Relaxed structures from a DFT study of Ni on Al's site in Al8SbAs7 (F-43m)

They can include metastable forms and reference structures, such as a clean host or a free molecule. Learned potentials proposed many of the starting structures, and made any amorphous part.

A periodic cell (Al31As28NiSb4, charge -3), relaxed in r2SCAN:
64
Lattice="0 11.485 0 -11.485 0 0 0 0 11.485" pbc="T T T"
Al -4.29 1.444 1.424
Al -1.428 4.327 1.424
Al -10.039 7.194 1.424
Al -7.157 10.056 1.424
Al -9.985 1.498 1.477
Al -7.212 4.272 1.47
Al -4.248 7.235 1.48
Al -1.501 9.983 1.494
As -8.609 0 2.862
As -2.878 0.005 2.873
As -5.725 2.885 2.856
As 0.001 2.874 2.861
As -2.865 5.746 2.875
As -8.599 5.759 2.856
As -11.479 8.606 2.873
As -5.737 8.619 2.874
Al -7.221 1.5 4.24
Al -9.984 4.263 4.24
Al -1.437 1.434 4.313
Al -1.546 7.296 4.3
Al -4.188 9.938 4.3
Al -10.05 10.048 4.313
Al -4.359 4.366 4.353
Al -7.118 7.125 4.353
As -11.483 0.001 5.743
As -8.599 2.885 5.732
As -2.862 2.893 5.731
Sb -0.008 5.743 5.732
As -8.592 8.622 5.731
Sb -5.741 11.476 5.732
As -5.641 5.843 5.813
As -2.97 8.514 5.838
Al -7.104 4.38 7.098
Al -1.488 9.996 7.104
Al -10.041 1.442 7.151
Al -4.245 1.497 7.221
Al -9.986 7.239 7.221
Ni -4.298 7.186 7.173
Al -1.53 4.299 7.288
Al -7.185 9.954 7.288
As -2.937 5.845 8.511
As -5.639 8.547 8.511
As -8.602 0.022 8.598
As -11.462 2.882 8.598
As -5.727 2.904 8.594
As -8.579 5.757 8.594
As -0.01 8.617 8.601
As -2.866 11.474 8.601
Al -4.168 4.313 9.919
Al -7.171 7.315 9.919
Al -7.151 1.454 10.029
Al -1.491 1.499 9.97
Al -10.03 4.333 10.029
Al -1.472 7.119 9.997
Al -9.986 9.993 9.971
Al -4.365 10.012 9.997
Sb -5.729 5.755 11.436
As -5.729 0.018 11.475
As -8.6 2.884 11.466
As -2.861 2.885 11.476
As -11.466 5.756 11.475
As -8.598 8.622 11.475
As -2.868 8.616 11.458
Sb -0.002 11.484 11.476

A periodic cell (Al31As28NiSb4, charge -2, atomic moments summing to 0.9 μB), relaxed in r2SCAN with forces of up to 0.14 eV/Å left:
64
Lattice="0 11.485 0 -11.485 0 0 0 0 11.485" pbc="T T T"
Al -4.3 1.436 1.428
Al -1.435 4.321 1.429
Al -10.048 7.184 1.428
Al -7.163 10.049 1.429
Al -9.99 1.494 1.487
Al -7.233 4.251 1.487
Al -4.251 7.233 1.488
Al -1.493 9.991 1.498
As -2.873 0.008 2.873
As -5.737 2.866 2.861
As -0.006 2.872 2.866
As -8.618 5.746 2.861
As -2.871 5.742 2.877
As -11.476 8.611 2.874
As -5.742 8.613 2.877
As -8.612 11.478 2.866
Al -7.231 1.49 4.25
Al -9.994 4.253 4.25
Al -1.438 1.435 4.319
Al -4.36 4.345 4.333
Al -7.139 7.124 4.332
Al -1.534 7.285 4.279
Al -4.198 9.95 4.279
Al -10.049 10.047 4.319
As -11.482 0.002 5.744
As -8.611 2.873 5.742
As -2.876 2.889 5.734
Sb -0.013 5.745 5.734
As -8.595 8.608 5.734
Sb -5.739 11.471 5.734
As -5.694 5.79 5.782
As -2.924 8.559 5.811
Al -7.134 4.35 7.124
Ni -4.307 7.176 7.132
Al -1.465 10.019 7.13
Al -10.05 1.435 7.161
Al -4.251 1.492 7.23
Al -9.992 7.233 7.23
Al -1.545 4.306 7.27
Al -7.179 9.939 7.27
As -8.599 -0.001 8.598
As -5.738 2.888 8.606
As 0 2.885 8.598
As -8.596 5.746 8.606
As -2.944 5.839 8.565
As -5.645 8.539 8.565
As -0.009 8.613 8.611
As -2.871 11.475 8.611
Al -7.161 1.436 10.037
Al -1.496 1.496 9.98
Al -10.048 4.323 10.037
Al -4.205 4.293 9.953
Al -1.464 7.139 10.026
Al -7.191 7.278 9.954
Al -9.988 9.989 9.98
Al -4.346 10.02 10.026
Sb -11.484 0.001 11.479
As -5.736 0.009 11.483
As -8.613 2.871 11.466
As -2.87 2.878 11.482
As -11.475 5.748 11.482
Sb -5.745 5.738 11.475
As -8.605 8.614 11.482
As -2.865 8.619 11.479

A periodic cell (Al31As28NiSb4, atomic moments summing to 2.1 μB), relaxed in r2SCAN with forces of up to 0.12 eV/Å left:
64
Lattice="0 11.485 0 -11.485 0 0 0 0 11.485" pbc="T T T"
Sb -11.483 0.002 0.001
Al -4.3 1.43 1.429
Al -1.426 4.312 1.425
Al -10.054 7.184 1.429
Al -7.171 10.058 1.425
Al -9.987 1.497 1.487
Al -7.231 4.253 1.486
Al -4.248 7.236 1.487
Al -1.49 9.993 1.494
As -5.733 2.881 2.87
As -0.003 2.869 2.867
As -2.866 5.74 2.862
As -8.603 5.751 2.87
As -5.744 8.618 2.862
As -0.005 8.611 2.878
As -8.615 11.48 2.867
As -2.873 11.479 2.878
Al -7.234 1.497 4.239
Al -9.987 4.25 4.239
Al -1.429 1.423 4.308
Al -4.303 4.331 4.321
Al -7.152 7.181 4.321
Al -1.517 7.237 4.268
Al -4.247 9.967 4.268
Al -10.06 10.055 4.308
Sb -5.739 0.006 5.734
As -8.603 2.881 5.74
As -2.87 2.868 5.728
Sb -11.478 5.745 5.734
As -8.616 8.614 5.729
As -0.008 11.476 5.745
As -5.688 5.796 5.781
As -2.944 8.54 5.816
Al -10.051 1.433 7.16
Al -4.247 1.495 7.231
Al -7.151 4.332 7.165
Al -1.5 4.259 7.218
Al -9.989 7.236 7.231
Ni -4.317 7.168 7.202
Al -7.224 9.984 7.218
Al -1.455 10.029 7.168
As -8.606 0.003 8.61
As -2.866 -0.001 8.608
As -11.48 2.878 8.61
As -5.74 2.876 8.605
As -8.608 5.744 8.605
As -2.901 5.789 8.56
As -5.695 8.583 8.56
As 0 8.618 8.607
Al -7.169 1.439 10.045
Al -1.488 1.494 9.987
Al -10.044 4.315 10.045
Al -4.241 4.267 9.969
Al -7.217 7.242 9.97
Al -1.44 7.182 10.034
Al -9.99 9.996 9.988
Al -4.302 10.044 10.034
As -5.74 0 11.472
As -8.609 2.874 11.475
As -2.866 2.879 11.478
As -11.484 5.744 11.472
Sb -5.739 5.744 11.479
As -8.605 8.618 11.478
As -2.867 8.617 11.477

A periodic cell (Al31As28NiSb4, charge +2, atomic moments summing to 1 μB), relaxed in r2SCAN with forces of up to 0.17 eV/Å left:
64
Lattice="0 11.485 0 -11.485 0 0 0 0 11.485" pbc="T T T"
Al -4.307 1.431 1.426
Al -1.433 4.324 1.415
Al -10.069 7.193 1.426
Al -7.175 10.069 1.416
Al -9.977 1.524 1.491
Al -7.245 4.255 1.492
Al -4.247 7.253 1.484
Al -1.5 9.998 1.499
As -2.878 0.004 2.873
As -5.738 2.889 2.867
As -0.025 2.876 2.869
As -2.881 5.739 2.86
As -8.611 5.763 2.867
As -5.761 8.618 2.86
As -0.011 8.621 2.874
As -8.625 11.476 2.869
Al -7.244 1.522 4.221
Al -9.976 4.256 4.221
Al -1.532 7.257 4.24
Al -4.242 9.968 4.238
Al -1.438 1.424 4.309
Al -4.307 4.34 4.323
Al -7.159 7.193 4.324
Al -10.076 10.062 4.31
As -2.886 2.868 5.721
Sb -0.018 5.748 5.74
As -8.631 8.614 5.721
Sb -5.747 11.484 5.741
As -0.022 11.479 5.739
As -8.614 2.886 5.752
As -5.69 5.809 5.796
As -2.974 8.526 5.849
Al -10.069 1.431 7.151
Al -4.249 1.519 7.24
Al -7.158 4.344 7.172
Al -1.526 4.257 7.21
Al -9.983 7.249 7.238
Ni -4.328 7.172 7.204
Al -7.241 9.975 7.209
Al -1.455 10.044 7.169
As -8.61 0.011 8.605
As -5.763 2.877 8.607
As -0.004 2.89 8.606
As -8.624 5.737 8.608
As -2.935 5.81 8.553
As -5.69 8.564 8.553
As -0.019 8.62 8.607
As -2.88 11.48 8.607
Al -7.177 1.438 10.05
Al -1.499 1.52 9.971
Al -4.253 4.266 9.959
Al -7.234 7.246 9.961
Al -1.447 7.197 10.041
Al -9.978 9.999 9.97
Al -4.303 10.052 10.041
Al -10.063 4.323 10.051
As -5.75 0.003 11.469
Sb -0.009 0.002 11.483
As -8.618 2.882 11.468
As -2.879 2.885 11.479
Sb -5.753 5.745 11.482
As -0.012 5.75 11.47
As -8.615 8.621 11.481
As -2.875 8.625 11.473

A periodic cell (Al31As28NiSb4, charge +2, atomic moments summing to 2.1 μB), relaxed in r2SCAN with forces of up to 0.13 eV/Å left:
64
Lattice="0 11.485 0 -11.485 0 0 0 0 11.485" pbc="T T T"
Sb -0.005 0.005 0
As -2.874 2.877 0.001
As -8.622 8.626 0.001
Al -4.317 1.43 1.426
Al -1.425 4.317 1.416
Al -10.071 7.184 1.426
Al -7.183 10.076 1.416
Al -9.982 1.519 1.489
Al -7.254 4.245 1.494
Al -4.229 7.271 1.49
Al -1.501 9.999 1.494
As -2.879 0.004 2.87
As -5.738 2.889 2.867
As -0.02 2.873 2.873
As -2.885 5.727 2.859
As -8.612 5.761 2.866
As -5.773 8.615 2.859
As -0.012 8.621 2.871
As -8.627 11.481 2.874
Al -7.248 1.524 4.221
Al -9.975 4.251 4.22
Al -1.531 7.264 4.238
Al -4.234 9.968 4.236
Al -1.439 1.423 4.307
Al -4.326 4.336 4.325
Al -7.165 7.173 4.324
Al -10.076 10.062 4.308
Sb -5.752 0.001 5.736
As -2.888 2.869 5.716
Sb -0.012 5.745 5.738
As -8.63 8.612 5.716
As -0.021 11.479 5.74
As -8.612 2.888 5.758
As -5.686 5.814 5.798
As -2.964 8.536 5.84
Al -10.068 1.432 7.151
Al -4.237 1.517 7.242
Al -7.152 4.349 7.166
Al -1.529 4.255 7.206
Ni -4.322 7.177 7.212
Al -9.983 7.263 7.242
Al -7.244 9.972 7.206
Al -1.456 10.044 7.167
As -8.611 0.009 8.604
As -5.763 2.878 8.608
As -0.007 2.889 8.604
As -8.623 5.737 8.609
As -2.917 5.805 8.563
As -5.695 8.582 8.562
As -0.018 8.623 8.608
As -2.876 11.483 8.609
Al -7.179 1.435 10.05
Al -1.498 1.513 9.971
Al -10.066 4.321 10.05
Al -4.23 4.263 9.963
Al -1.446 7.188 10.039
Al -7.236 7.27 9.963
Al -9.985 10 9.969
Al -4.312 10.054 10.038
As -5.751 0.004 11.471
As -8.621 2.879 11.463
Sb -5.76 5.738 11.479
As -0.011 5.749 11.473
As -2.872 8.628 11.468

A periodic cell (Al31As28NiSb4, charge +2, atomic moments summing to 3.2 μB), relaxed in r2SCAN:
64
Lattice="0 11.485 0 -11.485 0 0 0 0 11.485" pbc="T T T"
Sb -0.012 0 0.005
As -2.879 2.879 0.006
As -8.62 8.621 0.005
Al -4.323 1.431 1.424
Al -1.425 4.321 1.417
Al -10.069 7.179 1.425
Al -7.18 10.076 1.417
Al -9.987 1.513 1.491
Al -7.257 4.242 1.497
Al -4.229 7.271 1.494
Al -1.509 9.991 1.492
As -2.879 0.009 2.872
As -5.736 2.888 2.869
As -0.022 2.871 2.865
As -2.879 5.728 2.864
As -8.611 5.764 2.868
As -5.773 8.622 2.864
As -0.007 8.621 2.873
As -8.629 11.479 2.866
Al -7.249 1.519 4.214
Al -9.98 4.249 4.212
Al -1.53 7.276 4.239
Al -4.223 9.969 4.237
Al -1.434 1.428 4.312
Al -4.323 4.335 4.331
Al -7.166 7.178 4.331
Al -10.073 10.066 4.312
Sb -5.756 0.008 5.737
As -8.619 2.88 5.749
As -2.875 2.879 5.72
Sb -0.003 5.74 5.737
As -8.621 8.627 5.721
As -0.018 11.483 5.742
As -5.7 5.801 5.785
As -2.95 8.55 5.828
Al -10.069 1.432 7.163
Al -4.223 1.516 7.233
Al -7.161 4.34 7.151
Al -1.52 4.258 7.233
Ni -4.333 7.167 7.196
Al -9.984 7.278 7.232
Al -7.241 9.981 7.233
Al -1.452 10.048 7.164
As -8.615 0.014 8.604
As -5.771 2.873 8.608
As -0.003 2.885 8.604
As -8.627 5.73 8.608
As -2.915 5.803 8.558
As -5.697 8.585 8.558
As -0.019 8.624 8.614
As -2.876 11.481 8.614
Al -4.221 4.26 9.944
Al -7.238 7.278 9.945
Al -1.497 1.513 9.971
Al -1.449 7.179 10.038
Al -9.985 10.002 9.97
Al -4.32 10.05 10.038
Al -7.186 1.431 10.056
Al -10.07 4.315 10.055
As -5.75 0.002 11.47
As -8.624 2.877 11.468
Sb -5.763 5.735 11.482
As -0.012 5.751 11.471
As -2.878 8.622 11.465

A periodic cell (Al63As56NiSb8, atomic moments summing to 0.8 μB), relaxed in r2SCAN with forces of up to 0.12 eV/Å left:
128
Lattice="-11.485 0 11.485 0 11.485 11.485 -11.485 11.485 0" pbc="T T T"
As -2.872 2.878 0.008
As -8.606 8.61 0.015
As -2.877 0.015 2.89
As -5.731 2.88 2.876
As -8.604 5.753 2.877
As -11.469 8.603 2.896
As -5.747 8.622 2.874
As -8.714 11.462 2.858
Al -4.298 4.322 4.314
Al -7.164 7.184 4.318
Al -10.04 10.04 4.345
Al -12.889 12.925 4.308
As -8.603 2.881 5.746
Sb -11.483 5.745 5.746
As -5.725 5.754 5.746
Sb -17.224 11.486 5.744
As -8.624 14.342 5.74
As -14.343 14.361 5.738
As -8.598 8.608 5.756
As -11.492 11.473 5.758
Al -7.163 4.326 7.17
Al -4.296 7.191 7.178
Al -9.991 7.252 7.233
Al -7.225 9.997 7.242
Al -12.924 10.05 7.182
Al -10.061 12.911 7.175
Al -15.721 12.978 7.234
Al -12.974 15.744 7.241
As -8.601 0.011 8.591
As -5.73 2.882 8.604
As -8.601 5.768 8.59
As -2.858 5.768 8.624
As -11.497 8.61 8.618
As -5.716 8.628 8.626
As -14.363 11.473 8.623
As -8.612 11.489 8.616
As -11.481 14.358 8.616
As -5.751 14.354 8.613
As -8.614 17.218 8.614
Al -10.065 4.36 9.997
Al -7.232 7.251 9.987
Al -9.991 9.989 9.987
Al -18.661 12.931 10.034
Al -12.981 12.979 9.99
Al -15.721 15.741 9.99
Al -12.925 7.174 10.059
Al -15.814 10.059 10.064
Al -4.286 10.072 10.059
Al -7.174 12.918 10.055
Al -10.054 15.797 10.056
Al -12.9 18.682 10.063
As -8.716 2.857 11.384
Sb -17.223 5.745 11.487
As -11.49 5.744 11.479
Sb -5.753 5.735 11.484
As -14.363 8.618 11.481
As -8.612 8.617 11.491
As -17.251 11.492 11.491
Sb -11.482 11.485 11.483
As -5.735 11.486 11.483
As -14.353 14.357 11.492
As -8.611 14.359 11.482
As -11.483 17.233 11.486
As -14.301 20.154 11.502
Sb -22.807 11.65 11.62
Al -12.888 4.287 12.928
Al -10.058 7.171 12.907
Al -18.69 10.074 12.946
Al -7.173 10.06 12.914
Al -15.805 12.915 12.909
Al -4.31 12.922 12.919
Al -12.912 15.798 12.916
Al -10.051 18.66 12.923
Al -15.732 7.24 12.984
Al -12.98 9.993 12.977
Al -9.989 12.982 12.979
Ni -21.293 13.066 13.02
Al -18.786 15.68 12.957
Al -7.233 15.738 12.981
Al -15.719 18.736 12.988
Al -12.905 21.545 13.038
As -8.632 5.727 14.342
As -22.933 14.244 14.261
As -17.259 14.333 14.34
As -14.344 5.735 14.353
As -11.478 8.615 14.352
As -5.755 8.61 14.355
As -14.357 11.492 14.353
As -8.611 11.482 14.357
As -11.486 14.359 14.358
As -14.362 17.212 14.356
Al -12.976 7.24 15.731
Al -15.732 9.998 15.736
Al -18.774 12.942 15.706
Al -7.231 12.984 15.732
Al -21.49 15.675 15.689
Al -9.986 15.74 15.733
Al -12.989 18.713 15.737
Al -15.738 21.468 15.736
Al -10.054 10.058 15.792
Al -12.915 12.918 15.791
Al -15.824 15.781 15.779
Al -18.668 18.639 15.784
As -14.343 8.625 17.236
As -8.614 8.608 17.21
Sb -17.229 11.495 17.224
As -11.484 11.487 17.228
As -14.366 14.353 17.207
Sb -22.961 17.216 17.211
As -17.236 17.216 17.222
As -14.363 20.091 17.236
Al -10.049 12.927 18.648
Al -18.668 15.785 18.65
Al -12.909 10.067 18.67
Al -15.721 12.98 18.732
Al -12.996 15.736 18.705
Al -21.466 18.731 18.729
Al -15.804 18.651 18.656
Al -18.718 21.466 18.71
As -14.311 11.499 20.134
As -11.481 14.372 20.072
As -14.36 17.23 20.096
As -22.957 20.143 20.132
As -17.225 20.095 20.097
Al -12.921 13.01 21.517
Al -15.735 15.732 21.472
Al -18.722 18.72 21.475
Al -21.432 21.534 21.521

A periodic cell (Al63As56NiSb8, charge -1, atomic moments summing to 1.5 μB), relaxed in r2SCAN:
128
Lattice="-11.485 0 11.485 0 11.485 11.485 -11.485 11.485 0" pbc="T T T"
As -8.618 8.621 0.006
As -5.732 2.869 2.87
As -8.614 5.75 2.871
As -11.486 8.611 2.879
As -5.745 8.613 2.869
As -8.678 11.445 2.887
As -14.345 11.489 2.874
Al -4.297 4.309 4.31
Al -7.168 7.175 4.314
Al -10.042 10.032 4.329
Al -12.876 12.941 4.27
As -8.613 2.872 5.749
As -5.734 5.74 5.739
As -14.362 8.613 5.748
Sb -17.224 11.482 5.744
As -11.494 11.48 5.737
As -14.342 14.349 5.728
As -8.622 14.351 5.735
As -8.606 8.599 5.755
As -2.865 8.616 5.751
Al -7.167 4.314 7.174
Al -9.992 7.237 7.237
Al -4.305 7.174 7.175
Al -7.23 9.991 7.238
Al -12.921 10.059 7.173
Al -10.06 12.912 7.16
Al -15.73 12.988 7.231
Al -12.977 15.735 7.228
As -8.617 0.006 8.618
As -11.488 2.881 8.607
As -5.747 2.87 8.614
As -8.605 5.755 8.599
As -17.231 8.614 8.615
As -11.496 8.616 8.614
As -5.724 8.621 8.617
As -14.365 11.483 8.617
As -8.617 11.492 8.611
As -11.482 14.353 8.611
As -5.751 14.355 8.613
As -14.347 17.235 8.615
As -8.619 17.219 8.615
Al -10.043 4.328 10.031
Al -7.225 7.237 9.989
Al -9.989 9.988 9.99
Al -12.984 12.981 9.992
Al -15.739 15.741 9.987
Al -12.921 7.174 10.056
Al -15.817 10.065 10.061
Al -4.296 10.059 10.059
Al -7.173 12.912 10.054
Al -18.7 12.955 10.068
Al -10.06 15.793 10.056
Al -12.913 18.671 10.055
As -14.347 2.873 11.487
As -8.687 2.888 11.454
Sb -17.226 5.745 11.482
As -11.492 5.74 11.476
As -14.366 8.618 11.478
As -8.613 8.609 11.489
As -17.263 11.49 11.485
Sb -11.489 11.482 11.485
As -5.737 11.489 11.491
As -14.368 14.354 11.489
As -8.612 14.356 11.482
Sb -17.225 17.23 11.497
As -11.486 17.231 11.488
As -14.329 20.122 11.488
Sb -22.849 11.613 11.614
Al -12.879 4.276 12.935
Al -10.058 7.162 12.911
Al -7.173 10.051 12.913
Al -15.824 12.916 12.912
Al -4.292 12.918 12.918
Al -18.764 15.711 12.94
Al -12.921 15.793 12.911
Al -10.055 18.67 12.92
Al -15.729 7.232 12.986
Al -12.987 9.989 12.982
Al -18.694 10.068 12.951
Ni -21.302 13.014 13.021
Al -9.993 12.979 12.978
Al -7.232 15.735 12.982
Al -15.721 18.734 12.973
Al -12.924 21.524 12.962
As -14.343 5.728 14.35
As -22.91 14.276 14.265
As -17.258 14.348 14.346
As -8.621 5.737 14.35
As -11.482 8.611 14.353
As -5.749 8.612 14.355
As -14.367 11.494 14.351
As -8.611 11.482 14.356
As -11.491 14.358 14.357
As -14.363 17.215 14.352
Al -12.978 7.229 15.736
Al -15.736 9.99 15.737
Al -18.764 12.94 15.708
Al -7.232 12.981 15.736
Al -21.504 15.689 15.686
Al -9.99 15.737 15.736
Al -12.987 18.719 15.729
Al -15.729 21.478 15.726
Al -10.056 10.053 15.793
Al -12.921 12.914 15.793
Al -15.82 15.784 15.78
Al -18.669 18.649 15.785
As -8.616 8.613 17.219
Sb -17.225 11.496 17.23
As -11.483 11.49 17.227
As -14.366 14.355 17.213
Sb -22.954 17.218 17.217
As -17.236 17.223 17.224
Sb -11.492 17.229 17.227
Al -18.671 15.786 18.65
Al -12.911 10.057 18.667
Al -10.054 12.921 18.669
Al -15.72 12.974 18.735
Al -12.989 15.73 18.715
Al -21.481 18.728 18.726
Al -15.804 18.657 18.657
Al -18.73 21.48 18.724
As -14.328 11.488 20.123
As -14.363 17.232 20.097
As -22.965 20.119 20.118
Al -12.921 12.963 21.524
Al -15.731 15.726 21.479
Al -18.732 18.725 21.481
Al -21.501 21.529 21.527

A periodic cell (Al63As56NiSb8, charge +1), relaxed in r2SCAN:
128
Lattice="-11.485 0 11.485 0 11.485 11.485 -11.485 11.485 0" pbc="T T T"
As -2.878 2.882 0.008
Sb -5.745 5.743 0.005
As -8.616 8.601 0.024
As -2.867 0.011 2.876
As -5.728 2.877 2.876
As -8.604 5.744 2.88
As -11.469 8.59 2.897
As -5.742 8.612 2.883
As -8.722 11.433 2.873
Al -4.291 4.307 4.308
Al -7.16 7.164 4.319
Al -12.867 12.894 4.283
Al -10.054 9.999 4.37
Sb -5.743 0.007 5.74
As -8.605 2.882 5.739
Sb -11.485 5.748 5.74
As -5.717 5.74 5.743
Sb -5.743 11.477 5.742
As -14.324 14.346 5.717
As -14.363 8.616 5.755
As -8.584 8.594 5.766
As -11.483 11.473 5.757
As -8.622 14.343 5.758
Al -7.164 4.317 7.164
Al -9.999 7.246 7.238
Al -4.294 7.177 7.176
Al -12.927 10.054 7.187
Al -10.061 12.906 7.191
Al -15.724 12.977 7.233
Al -12.971 15.72 7.238
Al -7.226 9.986 7.262
As -8.619 0.027 8.601
As -11.476 2.904 8.579
As -5.753 2.877 8.617
As -14.365 5.76 8.61
As -8.592 5.766 8.589
As -17.233 8.623 8.616
As -11.493 8.622 8.617
As -5.703 8.62 8.629
As -14.366 11.483 8.623
As -8.609 11.489 8.624
As -11.481 14.352 8.625
As -5.752 14.354 8.621
As -14.339 17.239 8.616
As -8.618 17.217 8.618
Al -10.071 4.377 9.997
Al -12.935 7.198 10.047
Al -7.23 7.252 9.99
Al -9.994 9.996 9.996
Al -12.984 12.977 9.999
Al -15.725 15.732 9.986
Al -15.82 10.068 10.062
Al -4.281 10.066 10.069
Al -18.697 12.932 10.063
Al -7.175 12.916 10.064
Al -10.056 15.792 10.062
Al -12.902 18.665 10.063
As -8.769 2.882 11.463
Sb -5.749 5.734 11.483
As -11.493 5.772 11.462
As -14.371 8.631 11.479
As -8.608 8.624 11.488
As -17.265 11.5 11.494
Sb -11.483 11.49 11.49
As -5.731 11.487 11.484
As -14.359 14.359 11.493
As -8.612 14.359 11.484
As -11.486 17.225 11.49
As -14.301 20.137 11.497
Sb -22.794 11.667 11.651
Al -12.888 4.309 12.884
Al -10.063 7.192 12.9
Al -18.674 10.046 12.93
Al -7.172 10.064 12.914
Al -15.807 12.918 12.909
Al -4.312 12.921 12.92
Al -12.917 15.793 12.919
Al -10.054 18.639 12.931
Al -15.726 7.236 12.974
Al -12.986 10.001 12.975
Ni -21.256 13.015 13.043
Al -9.99 12.982 12.981
Al -18.778 15.711 12.976
Al -7.234 15.73 12.983
Al -15.722 18.734 12.989
Al -12.91 21.512 13.031
As -22.888 14.271 14.223
As -14.336 5.727 14.349
As -8.624 5.765 14.343
As -11.482 8.625 14.349
As -17.257 14.343 14.339
As -5.751 8.62 14.352
As -14.363 11.498 14.351
As -8.611 11.484 14.355
As -11.489 14.36 14.355
As -14.367 17.213 14.355
Al -12.97 7.239 15.721
Al -15.717 9.987 15.734
Al -18.77 12.966 15.709
Al -7.234 12.984 15.728
Al -21.438 15.689 15.685
Al -9.993 15.736 15.732
Al -13.003 18.711 15.742
Al -15.735 21.469 15.737
Al -10.057 10.064 15.788
Al -12.918 12.921 15.785
Al -15.826 15.79 15.785
Al -18.658 18.661 15.794
As -14.335 8.615 17.242
As -8.619 8.62 17.213
As -11.487 11.494 17.22
As -14.368 14.358 17.204
Sb -22.966 17.201 17.202
As -17.238 17.228 17.226
Al -10.056 12.935 18.635
Al -12.9 10.067 18.665
Al -15.716 12.993 18.738
Al -13.006 15.747 18.701
Al -18.659 15.793 18.659
Al -21.46 18.723 18.722
Al -15.809 18.662 18.659
Al -18.725 21.474 18.715
As -14.301 11.5 20.141
As -22.962 20.131 20.131
Al -12.914 13.041 21.512
Al -15.737 15.742 21.467
Al -18.722 18.719 21.472
Al -21.425 21.508 21.51

A periodic cell (Al63As56NiSb8, charge -2, atomic moments summing to 0.8 μB), relaxed in r2SCAN:
128
Lattice="-11.485 0 11.485 0 11.485 11.485 -11.485 11.485 0" pbc="T T T"
As -5.732 2.872 2.874
As -2.874 5.742 2.87
As -8.613 5.755 2.873
As -11.482 8.624 2.875
As -5.745 8.614 2.87
As -14.346 11.488 2.876
Al -4.301 4.317 4.319
Al -7.168 7.186 4.318
Al -10.01 10.081 4.28
Al -12.89 12.962 4.279
Sb -11.489 5.744 5.745
As -5.742 5.744 5.745
As -8.617 8.612 5.742
Sb -17.224 11.481 5.747
As -11.49 11.483 5.724
As -8.625 14.346 5.72
As -14.358 14.352 5.743
As -8.614 2.871 5.756
As -2.864 8.621 5.756
Al -10.059 12.912 7.149
Al -7.168 4.316 7.186
Al -9.98 7.237 7.237
Al -4.309 7.179 7.177
Al -7.23 9.987 7.229
Al -12.909 10.06 7.164
Al -15.734 12.992 7.239
Al -12.985 15.743 7.229
As -11.482 2.875 8.627
As -14.358 5.741 8.614
As -8.616 5.743 8.612
As -2.867 5.757 8.621
As -17.226 8.611 8.614
As -11.491 8.611 8.614
As -5.731 8.619 8.621
As -20.094 11.486 8.627
As -14.358 11.478 8.612
As -8.615 11.489 8.606
As -17.23 14.353 8.615
As -11.482 14.356 8.605
As -5.754 14.353 8.612
As -8.617 17.216 8.611
Al -7.229 7.227 9.99
Al -9.987 9.987 9.988
Al -12.984 12.983 9.987
Al -15.743 15.742 9.988
Al -10.007 4.278 10.082
Al -12.908 7.161 10.063
Al -15.806 10.06 10.062
Al -4.296 10.055 10.058
Al -7.175 12.909 10.053
Al -18.692 12.962 10.084
Al -10.061 15.796 10.053
Al -12.915 18.676 10.057
As -14.344 2.873 11.489
Sb -17.224 5.745 11.482
As -11.489 5.719 11.484
As -20.096 8.626 11.487
As -14.358 8.61 11.481
As -8.617 8.604 11.491
As -17.247 11.481 11.482
Sb -11.49 11.48 11.483
As -5.736 11.489 11.491
As -20.17 14.286 11.494
As -14.365 14.355 11.49
As -8.613 14.359 11.483
Sb -17.234 17.222 11.507
As -11.481 17.236 11.489
As -14.333 20.122 11.494
Sb -22.824 11.632 11.637
Al -10.059 7.146 12.913
Al -7.175 10.05 12.911
Al -15.822 12.911 12.912
Al -4.286 12.92 12.921
Al -18.779 15.676 12.922
Al -12.919 15.796 12.909
Al -10.05 18.685 12.919
Al -12.914 21.541 12.944
Al -12.889 4.276 12.965
Al -15.734 7.237 12.994
Al -12.984 9.985 12.986
Al -18.693 10.083 12.962
Al -9.993 12.978 12.978
Al -7.232 15.739 12.985
Al -15.724 18.73 12.97
Ni -21.385 13.071 13.072
As -20.17 11.492 14.288
As -22.963 14.284 14.287
As -17.251 14.346 14.346
As -20.109 17.202 14.347
As -11.482 8.603 14.356
As -5.754 8.608 14.355
As -14.366 11.489 14.356
As -8.612 11.481 14.359
As -11.489 14.359 14.359
As -14.359 17.216 14.355
Al -12.983 7.227 15.744
Al -15.743 9.987 15.742
Al -18.78 12.922 15.676
Al -7.232 12.983 15.741
Al -21.535 15.675 15.676
Al -9.985 15.738 15.739
Al -12.975 18.725 15.723
Al -15.729 21.479 15.722
Al -10.06 10.05 15.796
Al -12.918 12.909 15.796
Al -15.816 15.778 15.779
Al -18.677 18.636 15.779
As -8.616 8.608 17.218
Sb -17.234 11.504 17.223
As -11.481 11.488 17.235
As -14.359 14.353 17.217
Sb -22.95 17.221 17.222
As -17.234 17.219 17.222
As -14.359 20.096 17.23
Al -18.678 15.777 18.639
Al -12.913 10.056 18.678
Al -10.051 12.917 18.686
Al -15.724 12.97 18.733
Al -12.975 15.72 18.727
Al -21.487 18.73 18.732
Al -15.799 18.653 18.657
Al -18.733 21.478 18.726
As -14.334 11.491 20.125
As -22.962 20.122 20.125
Al -12.912 12.94 21.544
Al -15.729 15.72 21.482
Al -18.733 18.725 21.482
Al -21.515 21.543 21.544
